DFT results

DD-PBE0 on HSE06 geometries run on monoclinic zirconium oxide (space group P2₁/c), C substituting for O paired with Mg substituting for Zr, charge 0, spin 1, on the O site with 3 Zr at a mean 2.09 Å, about C1 symmetry, nucleus: Zr with 6 O at 2.04 to 2.32 Å and 1 C at 2.52 Å, 2.52 Å from the atom with the most spin finished: net spin on the atom (in its Voronoi cell) = 0.096 electrons
DD-PBE0 on HSE06 geometries run on beta-trisilicon tetranitride, Hg substituting for Si, charge -1, spin 1/2, about Cs symmetry, nucleus: Hg with 4 N at 2.07 to 2.16 Å, part of the defect, 2.16 Å from the atom with the most spin finished: net spin on the atom (in its Voronoi cell) = 0.150 electrons
DD-PBE0 on HSE06 geometries run on monoclinic hafnium dioxide (space group P2₁/c), Al substituting for Hf paired with W substituting for Hf, charge 0, spin 1/2, about C1 symmetry, nucleus: Hf with 7 O at 2.02 to 2.24 Å, 3.38 Å from the atom with the most spin finished: net spin on the atom (in its Voronoi cell) = 0.006 electrons
r²SCAN on HSE06 geometries run on germanium (Ge), In at a substitutional site paired with N at a substitutional site, at the measured lattice, charge -1, spin 1/2, about C3v symmetry, nucleus: Ge with 4 Ge at 2.45 to 2.48 Å, 4.21 Å from the atom with the most spin, mean of 6 alike (remark: the cell is far too small for this state; sensitive to the k-mesh) finished: net spin on the atom (in its Voronoi cell) = 0.017 electrons
PBEsol on HSE06 geometries run on 4H-SiC (space group P63mc), interstitial Mo, 4H polytype, charge +2, spin 1, about Cs symmetry, nucleus: Mo with 6 C at 2.13 to 2.30 Å and 6 Si at 2.20 to 2.57 Å, part of the defect and with the most spin (remark: the ground state is unsure) finished: net spin on the atom (in its Voronoi cell) = 0.907 electrons
PBEsol on HSE06 geometries run on zinc-blende GaAs (space group F-43m), O on As's site next to Si on As's site, charge -1, spin 1/2, about C1 symmetry, nucleus: As with 4 Ga at 2.44 to 2.47 Å, 2.47 Å from the atom with the most spin (remark: this charge is never the stable one) finished: net spin on the atom (in its Voronoi cell) = 0.047 electrons
r²SCAN on HSE06 geometries run on gallium monophosphide (GaP), Si substituting for Ga paired with a P monovacancy, charge -1, spin 1/2, about C1 symmetry, nucleus: Ga with 4 P at 2.35 to 2.37 Å, 4.0 Å from the atom with the most spin (remark: a lower, rearranged state exists) finished: net spin on the atom (in its Voronoi cell) = 0.023 electrons
DD-PBE0 on HSE06 geometries run on ordered Hf₀.₅Zr₀.₅O₂ (space group Pc), Ta substituting for Hf, polar orthorhombic phase, Hf and Zr in alternate (001) planes, charge -2, spin 1/2, about C1 symmetry, nucleus: Hf with 7 O at 2.06 to 2.44 Å, 3.13 Å from the atom with the most spin (remark: this charge is never the stable one) finished: net spin on the atom (in its Voronoi cell) = 0.078 electrons